Calculations on Al5Ga3P4As4 (space group Cm) with MS-B86bl yield a calculated bandgap of 0.74 eV.
Calculations on orthorhombic HfSnO4 (space group Cmmm) with HSE06 hybrid DFT yield a calculated bandgap of 4.15 eV.